Simulation summary

1. N on O's site with added H near the interface of amorphous Al2O3 on ZnO(11-20), d_int = 2.3 Å (in ZnO, from interface #1): HSE06 hybrid DFT (remark: one site in one model; the passivant doesn't stay bonded at the defect; an unsure charge correction; this method missed its lab check) transition level above valence band of ZnO (+4/+3) 0.29 eV